When an ordered monolayer of the phosphonic acid C11H25O3P (R-PO(OH)2 → RPO3H* + ½ H2, R = undecyl) on bare Cu(111) (5.21 molecules per nm², 2 per cell) is calculated with r2SCAN+rVV10 on rev-vdW-DF2 geometries (remark: not checked against measurements), the reaction energy per molecule relative to the uncoated surface and gas-phase molecules (negative = favorable) is -2.49 eV and the work function of the surface without the monolayer is 4.95 eV.